{"formula": "interface of CdS0.75Te0.25 with In0.6875Ga0.3125As, pseudomorphic on InP(110)", "xc": "HSE06 with spin–orbit coupling", "remark": "this method failed a lab check: barrier for electrons", "electron barrier from the first layer into the second [eV]": -0.179}
{"formula": "Bi2Al4O9(001) [Pbam] with a ThCl4(100) [I4_1/amd] overlayer", "xc": "r²SCAN+rVV10 with HSE06 band edges", "valence offset (film less substrate) [eV]": -0.865, "conduction offset (film less substrate) [eV]": 0.354}
{"formula": "BiVO4(010) [C2/c] with a Ge2Sb2Te5(0001) [P-3m1] overlayer", "xc": "r²SCAN+rVV10 with HSE06 band edges", "valence offset (film less substrate) [eV]": 2.70, "conduction offset (film less substrate) [eV]": -0.103}
{"formula": "Fm-3m Au(100) on I-42d CuBSe2(110)", "xc": "r²SCAN+rVV10", "shortest distance across [Å]": 2.12, "interface dipole [eV]": 0.479}
{"formula": "Te(10-10) [P3_121] with a Sr2In2O5(100) [Ima2] overlayer", "xc": "r²SCAN+rVV10 with HSE06 band edges", "valence offset (film less substrate) [eV]": -1.89, "conduction offset (film less substrate) [eV]": -0.00562}
{"formula": "Sn(100) [I4_1/amd]/MoO2(100) [P2_1/c] interface, coincidence cell 2", "xc": "r²SCAN+rVV10", "work of separation [J/m²]": 0.811, "shortest distance across [Å]": 2.23, "contact potential [eV]": -0.112}
{"formula": "1L MoTe2 supported on Co(10-10)", "xc": "r²SCAN+rVV10 with HSE06 band edges", "remark": "this method failed a lab check: a barrier's change between two contacts, against spectra", "electron barrier [eV]": 0.587, "hole barrier [eV]": 0.789}
{"formula": "SrSb2O6(10-12) [P-31m] with a Cu2HgGeS4(001) [I-42m] overlayer", "xc": "r²SCAN+rVV10 with HSE06 band edges", "valence offset (film less substrate) [eV]": 3.03, "conduction offset (film less substrate) [eV]": -0.746}
{"formula": "VB2(10-11) [P6/mmm] contact on GeSe(100) [Pnma], coincidence cell 2", "xc": "r²SCAN+rVV10 with HSE06 band edges", "remark": "this method failed a lab check: a barrier's change between two metals on one substrate", "electron barrier [eV]": 0.437, "hole barrier [eV]": 0.895}
{"formula": "Cu(110) [Fm-3m]/B6P(10-11) [R-3m] interface", "xc": "r²SCAN+rVV10", "remark": "this method failed a lab check: work of separation", "work of separation [J/m²]": 2.77}
{"formula": "Ibam SiS2(110) on I-42d AgInSe2(101)", "xc": "r²SCAN+rVV10", "work of separation [J/m²]": 0.225, "shortest distance across [Å]": 2.97, "interface dipole [eV]": -0.487}
{"formula": "MnAl(101) [P4/mmm]/K2Se(111) [Fm-3m] interface", "xc": "r²SCAN+rVV10", "remark": "this method failed a lab check: work of separation", "work of separation [J/m²]": 0.327}
{"formula": "TlAgTe(100) [Pnma]/MoTe2(0001) [P6_3/mmc] interface", "xc": "r²SCAN+rVV10", "work of separation [J/m²]": 0.312, "shortest distance across [Å]": 3.43, "interface dipole [eV]": -0.157}
{"formula": "Zr3AlC2 MAX phase", "sg": "P6_3/mmc", "xc": "DFT (r2SCAN)", "shear modulus [GPa]": 112, "Young's modulus [GPa]": 270}
{"formula": "BAs(110) [F-43m]/B(01-12) [R-3m] interface", "xc": "r²SCAN+rVV10", "work of separation [J/m²]": 2.46, "shortest distance across [Å]": 1.74, "interface dipole [eV]": 0.0484}
{"formula": "P42/mnm CrO2(110) on Fd-3m Si(100)", "xc": "r²SCAN+rVV10 with HSE06 band edges", "remark": "this method failed a lab check: a barrier's change between two metals on one substrate", "electron barrier [eV]": 0.926, "hole barrier [eV]": 0.190}
{"formula": "Sb2S3(100) [Pnma] with an AlAs(110) [F-43m] overlayer", "xc": "r²SCAN+rVV10 with HSE06 band edges", "valence offset (film less substrate) [eV]": 0.892, "conduction offset (film less substrate) [eV]": 1.09}
{"formula": "2D heterostructure ScOBr/CdPSe3", "xc": "HSE06 with r²SCAN's spin-orbit shift", "computed lower sheet's gap [eV]": 2.37, "computed upper sheet's gap [eV]": 4.83}
{"formula": "WS2(0001) [P6_3/mmc] with a MoS2(0001) [P6_3/mmc] overlayer", "xc": "r²SCAN+rVV10 with HSE06 band edges", "valence offset (film less substrate) [eV]": -0.232, "conduction offset (film less substrate) [eV]": -0.290}
{"formula": "zinc silicate-II", "xc": "hybrid DFT (HSE06)", "complexity factor of the holes in HSE06": 4.8, "hole mass in HSE06, in the lightest direction [mₑ]": 4.45, "hole mass in HSE06, in the heaviest direction [mₑ]": 8.56, "least vertical distance from the holes' band to the next, near its edge, in HSE06 [eV]": 0.03, "assured complexity factor of the holes in HSE06": 4.8, "assured density-of-states mass of the holes in HSE06 [mₑ]": 13.16}
{"formula": "Ge2ON2(110) [Cmc2_1]/Si3N4(10-10) [P31c] interface", "xc": "r²SCAN+rVV10", "work of separation [J/m²]": 2.43, "shortest distance across [Å]": 1.71, "interface dipole [eV]": 0.824}
{"formula": "Rh(111) on a V2O5(001) (shcherbinaite structure) substrate", "xc": "r²SCAN+rVV10 with HSE06 band edges", "electron barrier [eV]": 0.531}
{"formula": "SiGe(110) [F-43m] with a RuS2(100) [Pa-3] overlayer", "xc": "r²SCAN+rVV10 with HSE06 band edges", "valence offset (film less substrate) [eV]": -1.39, "conduction offset (film less substrate) [eV]": -0.647}
{"formula": "ZrO2(001) [P4_2/nmc] with a HfO2(010) [Pbca] overlayer", "xc": "r²SCAN+rVV10 with HSE06 band edges", "valence offset (film less substrate) [eV]": 0.225, "conduction offset (film less substrate) [eV]": 0.542}